Calculated properties

rhombohedral In₄Se₃ (R3̄m), on the lattice of Bi4Se3 | rev-vdW-DF2 | average distance from each atom to its closest neighbor: 2.965 Å | average nearest-neighbor distance at the 6-coordinate In site: 3.193 Å
HfVTiO6 (P3m1) | PBEsol+U | magnetic moment per atom: 0.1 Bohr magnetons per atom
monoclinic TaSbO₅ (Pm) | PET-OMAD-S (machine-learned potential) | mean atomic volume: 14 Å^3/atom
TiNbAl2 (Pmmm) | GGA-PBE | electronic DOS in a window of about ±0.2 eV centered on the Fermi energy: 0.642 states/eV per atom | ⟨vF⟩: 3.917 10⁵ m/s
cubic Hf₃VC₄ (Pm3̄m) | SevenNet-0 (machine-learned potential) (remark: without LO-TO splitting) | maximum zone-center phonon frequency (no LO-TO splitting): 654 cm-1
orthorhombic TaMn₃Zn₄ (Cmmm) | GGA-PBEsol | distance from Ta to its farthest first-shell neighbor: 2.777 Å
tetragonal Fe₁₃Mn₃ (P4/mmm), +0.75% biaxial strain in the (001) plane | GGA-PBEsol | mean atomic volume: 11 Å^3/atom
hexagonal SnWTe₄ (P6̄m2), +1.5% biaxial strain in the (0001) plane | rev-vdW-DF2 | cell parameter a: 3.678 Å | lattice constant c: 14.87 Å | density: 7.752 g/cm³ | average distance from each atom to its closest neighbor: 2.928 Å | minimum first-shell distance around W: 2.767 Å | distance from W to its farthest first-shell neighbor: 2.767 Å